Within HSE06, the (110) surface of Mg2ZrRh (P4mm) (4.6 Å film) (remark: doubtful) is found to have a work function of 3.74 eV.